Calculated properties

According to HSE06, InAlGa2As2Sb2 (Pm, no. 6) (remark: doubtful: it includes the strain energy of another functional's geometry) has an energy of mixing ΔE_mix (reference states: InGa3As2Sb2 and InAl3As2Sb2, both in space group Pm) of 1.292 meV/atom.